Calculated properties

the (001) Ba3Pb2O3 surface (space group P4/nmm) was studied in DFT (r2SCAN) (remark: on the BaO side of (001), nearest to Ba and O), where its r2SCAN H2* dissociation barrier equals 0.14 eV, its dissociative adsorption barrier of gas-phase H2 (r2SCAN) equals 0.05 eV and its r²SCAN transition state energy for dissociative chemisorption of H2 equals 0.05 eV.

Ga3SiCN3 (space group Pm) was studied in DFT (r2SCAN) (remark: no self-trapped carrier was found), where its EST(h⁺) equals 0.00 eV.

Within hybrid DFT (HSE06), Ca9Sc2O12 (space group C2/m) is found to have a cell volume per atom of 13.5 Å³/atom.

La16MnIr15O48 (space group P-1) was studied in DFT (r2SCAN), where its cell volume per atom equals 12.7 Å³/atom.

Within DFT (PBEsol), Lu2Co2Ga (space group Immm) is found to have a calculated band gap of 0.00 eV.

the (100) SrTh(BO3)2 surface (space group Pmn2_1) (against: GaN) was studied in DFT (r2SCAN), where its ionisation energy I at the semilocal level equals 6.94 eV and its depth of the conduction band minimum below the vacuum level in semilocal DFT equals 1.77 eV.

HfNbSi (space group I4/mmm) was studied in DFT (r2SCAN), where its cell volume per atom equals 17.7 Å³/atom.

The (310) surface of La3GeC (space group Pm-3m) was studied in r2SCAN+rVV10, where its electron work function equals 2.51 eV.